Computed values

Q: What does DFT (LDA) give for Ti2VC3 (I4/mmm)?
A: The bulk modulus B is 302 GPa.